First-principles data

Compound  System  Theory  Remark  Log10 of the uptake rate on Ru(0001) over that on HfO2 (150 °C)  Log10 of the uptake rate on Ru(0001) over that on HfO2 (250 °C)
pair of bare Ru(0001) and, as its reference, amorphous HfO₂ with 6.7 OH/nm²  initial uptake of (cyclopentadienyl)tris(dimethylamido)hafnium after the inhibitor butylphosphonic acid (100 Pa; a layer with a one-molecule gap in each cell wherever it stays), precursor partial pressure 10 Pa  transition-state theory on r2SCAN+rVV10 (no better than guessing on published processes)  this method missed its lab check on sticking probabilities; first steps on ideal surfaces, not a film's selectivity; one patch of a glass that a learned potential made; this approach missed its lab check on selectivity; uptake on HfO2 is rough; uptake on Ru(0001) is rough  -29.3  -24.3